Q: What does DFT (r2SCAN) give for monoclinic Y5ScSb6 (C2/m, No. 12) (ε_biax = -0.75% in the (001) plane)?
A: The length of lattice vector a is 7.488 Å, the lattice parameter b is 12.97 Å, the c-axis lattice parameter is 7.589 Å, the crystal density is 5.824 g/cm^3, the mean nearest-neighbor separation is 3.033 Å and the minimum first-shell distance around Sc is 3.001 Å.

Task: estimate the BLYP result for triclinic Mg3CuTi4N8 (P1, No. 1) (in the unit cell of Mg3CdTi4N8).
Answer: computed bandgap 0.00 eV

Task: estimate the DFT (r2SCAN) result for Na4MgSi2Se6 (C2) (-1% uniaxial strain along [100]).
Answer: atomic volume 23.3 Å³/atom

Task: estimate the mBEEF result for tetragonal Pb4Fe3O8Cl (P4/mmm, No. 123) (P = 12 GPa).
Answer: net magnetic moment μ 0.75 μB/atom

Q: What does PET-OMAD-S (machine-learned potential) give for hexagonal Hf3TaAl2C2 (P-6m2, No. 187)?
A: The G_H is 94.41 GPa, the VRH-averaged elastic modulus E is 230.9 GPa, the highest phonon frequency at q = 0 for the cell used in the calculation is 631.2 cm⁻¹, the energy relative to the P3m1 ordering is 0.220 meV/atom, the Poisson's ratio (Voigt–Reuss–Hill average) is 0.223 and the longitudinal acoustic velocity (polycrystalline average) is 5.016 km/s.

Task: estimate the MACE-MPA-0 (machine-learned potential) result for monoclinic Au7Ag2In2 (C2/m, No. 12) (uniaxial [001] strain of -0.5%).
Answer: atomic volume 20.0 Å³/atom

Task: estimate the revPBE0 result for monoclinic Cs4IrS4 (C2/m, No. 12) (uniaxial [100] strain of -1.5%) (remark: not the ground state).
Answer: computed bandgap 1.69 eV

Task: estimate the DFT (LDA) result for trigonal SnTaMoS6 (P3m1, No. 156) (P = 4.5 GPa).
Answer: electronic DOS in a window of about ±0.2 eV centered on the Fermi energy 0.326 states/eV per atom

Q: What does MACE-MPA-0 (machine-learned potential) give for HfMn3Li8 (P3m1) (remark: not the ground state; without LO-TO splitting)?
A: The maximum zone-center phonon frequency (no LO-TO splitting) is 516 cm⁻¹.

Q: What does DFT (r2SCAN) give for orthorhombic PtSi4 (Ccce, No. 68)?
A: The length of lattice vector a is 5.546 Å, the lattice parameter b is 9.916 Å, the c-axis lattice parameter is 5.561 Å, the crystal density is 6.677 g/cm^3, the mean nearest-neighbor separation is 2.445 Å and the minimum first-shell distance around Pt is 2.479 Å.

Q: What does hybrid DFT (HSE06) give for Pd2NiSn (P4/mmm)?
A: The atomic volume is 14.9 Å³/atom.

Q: What does DFT (r2SCAN) give for triclinic Cu2ZnGeS3Te (P1, No. 1) (P1 ordered phase, 42% dissimilar pairs) (remark: doubtful: the gap is so narrow that the bands may be inverted)?
A: The CBM effective mass is 0.16 mₑ.